Simulation summary

1. InGaZnO4 in P2/m, N on O's site next to interstitial H, Ga and Zn ordered in rows, charge 0, Cs symmetry, atom: the defect's H, with 1 N as neighbours: r2SCAN Einstein wavenumber ν̃_E in the stiffest direction with the remaining atoms held fixed 3415 cm^-1, second-highest vibrational wavenumber from the single-atom partial Hessian (all other atoms frozen) 963 cm^-1, lowest principal Einstein frequency of the atom with the rest of the lattice held fixed 914 cm^-1